{"formula": "MnSiSb2", "sg": "P3m1", "case": "(11-20) surface, 8.1 Å film", "xc": "DFT-LDA", "total magnetic moment per atom [μB per atom]": 0.78}
{"formula": "CrFeAs(1 0 0) surface", "sg": "P4/nmm", "case": "7.1 Å film", "xc": "GGA-PBEsol", "remark": "doubtful", "total magnetic moment per atom [μB per atom]": 0.82}
{"formula": "MnCoP", "sg": "Pnma", "case": "(010) surface, 3.4 Å film", "xc": "r2SCAN meta-GGA", "total magnetic moment per atom [μB per atom]": 1.60}
{"formula": "MnNiTi2O6", "sg": "R3", "xc": "GGA-PBE", "remark": "not the ground state", "total magnetic moment per atom [μB per atom]": 0.70}
{"formula": "rutile VO2", "xc": "AM05", "total magnetic moment per atom [μB per atom]": 0.32}
{"formula": "Na2MnN2(11-20) surface", "sg": "P-3m1", "case": "5.9 Å film", "xc": "GGA-PBEsol", "remark": "doubtful", "total magnetic moment per atom [μB per atom]": 0.14}
{"formula": "Co", "case": "(0001) film, about 14 Å thick, with Rh for the outermost Co", "xc": "GGA-PBE", "total magnetic moment per atom [μB per atom]": 1.34}
{"formula": "Ti3Cr2N5", "sg": "C2/m", "xc": "GGA-PBEsol", "total magnetic moment per atom [μB per atom]": 0.38}
{"formula": "EuS", "sg": "Fm-3m", "case": "(110) surface, 6.1 Å film", "xc": "r2SCAN meta-GGA", "total magnetic moment per atom [μB per atom]": 3.50}
{"formula": "Fe3Sn", "sg": "Fm-3m", "case": "(110) surface, 6.3 Å film", "xc": "GGA-PBEsol", "total magnetic moment per atom [μB per atom]": 1.84}
{"formula": "CoNiCu(1 0 0) surface", "sg": "Imm2", "case": "3.7 Å film", "xc": "GGA-PBEsol", "total magnetic moment per atom [μB per atom]": 0.86}
{"formula": "PdPt2Ni", "sg": "Pmmm", "case": "(110) surface, 4.5 Å film", "xc": "GGA-PBE", "total magnetic moment per atom [μB per atom]": 0.46}
{"formula": "FePtAs", "sg": "P-62m", "xc": "GGA-PBEsol", "total magnetic moment per atom [μB per atom]": 0.93}
{"formula": "CeTe", "sg": "Fm-3m", "xc": "HSEsol", "total magnetic moment per atom [μB per atom]": 0.53}
{"formula": "Ni2MnGa(1 0 0) surface", "sg": "I4/mmm", "case": "5.6 Å film", "xc": "GGA-PBEsol", "total magnetic moment per atom [μB per atom]": 1.07}
{"formula": "Fe3CoPdNi(0 1 0) surface", "sg": "Cm", "case": "5.4 Å film", "xc": "GGA-PBEsol", "total magnetic moment per atom [μB per atom]": 1.90}